First-principles data

Formula & Symmetry & Method & Calculated E$_g$ [eV] \\
\hline
Tl2PuS3 & P21/m & HSE06 & 0.94 \\